Calculated properties

- D022 TaAl3 (space group I4/mmm), Be substituting for Al (site 1 of 2), 1 in 27: PET-MAD-S 1.6 (machine-learned potential) energy of substitution 0.53 eV
- Tl$_5$Te$_3$ (space group I4/mcm, no. 140), substitutional P on the Te site (P$_{\mathrm{Te}}$) (10-fold site), 1/12 substitution: r²SCAN unit-cell parameter a 9.092 Å, lattice parameter c 12.74 Å, mean distance between the dopant and its 10 nearest neighbours 3.439 Å, relative change in mean atomic volume -0.148 %